Computed values

SiH3Cl adsorbed on hydroxylated monoclinic HfO2(-111), with 2.3 terminal OH and 2.3 bridging OH per nm², coverage 0.76 per nm², intact by r2SCAN+rVV10 (remark: partly dissociated, with a bond stretched by over 18%; at best metastable, as a reacted form is lower in r2SCAN+rVV10) -> shortest Cl(adsorbate)-Hf(surface) bond length 2.55 Å, shortest H(adsorbate)-Hf(surface) bond length 2.15 Å, shortest Si(adsorbate)-O(surface) bond length 1.69 Å, maximum adsorption-induced Si–Cl bond length change 0.543 Å, maximum adsorption-induced Si–H bond length change 0.072 Å